HgAl₂SeTe₃ [P1], Sb_Se center, 1/5 substitution; TM (remark: doubtful: it includes the strain energy of another functional's geometry); substitution energy: 2.07 eV